crystal	space group	method	elastic constant (C11) [GPa]	elastic constant (C12) [GPa]	elastic constant (C13) [GPa]	elastic constant (C22) [GPa]	elastic constant (C23) [GPa]	elastic constant (C33) [GPa]
NbFeNiRu	Pmmm	r²SCAN	336	211	171	293	166	262